Compound; Space group; System; Theory; Remark; E_surf [J m-2]; observed
cadmium orthostannate; Pbam, #55; (010) slab, d_slab = 14.9 Å; MACE-MPA-0 (machine-learned potential); -; 0.8; -
KNaTe; Pnma, #62; (001) slab, d_slab = 18.5 Å; LDA; doubtful: it includes the strain energy of another functional's geometry; 0.3; -
RuNiSi2; Pmn21, #31; (100) slab, d_slab = 4.5 Å; PBEsol; -; 2.3; -
rock salt hafnium mononitride; -; (001) slab, d_slab = 4.5 Å; PW91; doubtful: it includes the strain energy of another functional's geometry; 1.4; -
Ni2Au3Al3; P4mm, #99; (110) slab, d_slab = 11.5 Å; PBE; doubtful: it includes the strain energy of another functional's geometry; 1.0; -
wurtzite gallium(III) phosphide; -; (10-10) slab, d_slab = 6.6 Å; r2SCAN; -; 0.8; GaP (F-43m): surface energy 2 J/m² (single crystal, (111) face, indentation bend fracture)
C49-titanium disilicide; -; (001) slab, d_slab = 5.3 Å; PW91; doubtful: it includes the strain energy of another functional's geometry; 1.6; -
CoNi2Si6; P-3m1, #164; (10-10) slab, d_slab = 6.6 Å; PET-OMat-S (machine-learned potential); -; 1.5; -
Na4IrO4; I4/m, #87; (001) slab, d_slab = 7.0 Å; SevenNet-l3i5 (machine-learned potential); -; 0.4; -
ilmenite-type MgGeO3; R-3; (0001) surface, 18.6 Å film; r2SCAN; -; 1.1; -
half-Heusler LiInSn; F-43m; (110) surface, 7.1 Å film; PBE; doubtful: it includes the strain energy of another functional's geometry; 0.5; -
lithium iron arsenide; P4/nmm, #129; (100) slab, d_slab = 7.5 Å; SevenNet-l3i5 (machine-learned potential); -; 0.8; -
trirutile-type magnesium tantalate; -; (100) slab, d_slab = 7.1 Å; PET-MAD-S 1.6 (machine-learned potential); -; 1.3; -
PtNiGe2; Pmn21, #31; (100) slab, d_slab = 7.3 Å; SevenNet-0 (machine-learned potential); -; 0.9; -
calcium hydride chloride; P63/mmc, #194; (11-20) slab, d_slab = 7.7 Å; LDA; doubtful: it includes the strain energy of another functional's geometry; 0.7; -
W2Mo; Cmmm, #65; (010) slab, d_slab = 19.1 Å; EAM (force field); -; 2.7; -